Calculated properties

Q: What does SevenNet-0 (machine-learned potential) give for Mg5Se2Te3 in I-4m2 (+1.6% uniaxial strain along [001], other dimensions held)?
A: The strain energy is 1.293 meV/atom and the σ (uniaxial, tension positive) is 0.827 GPa.